Calculated properties

thermal ALD of Co on Co(0001) from Co(tmeda)Cl2, then AlH3(N(CH3)3), doses: 10 Pa for 2 s then 100 Pa for 10 s, with 5 s purges, tmeda: tetramethylethylenediamine | a mean-field microkinetic model on RPBE//rev-vdW-DF2 (worse than guessing on published processes) (remark: this model missed its lab check; the model has no sink for the precursor's carbon, so any that stays limits growth; some by-products' volatility is assumed; saturation is unsure, as dense layers rebuild the surface; the cycles deposit an excess of the co-reactant's metal, with solid AlN favoured; the co-reactant alone keeps depositing its own metal) | net Co atom uptake per ALD cycle at 200 °C: 0.056 atoms/nm²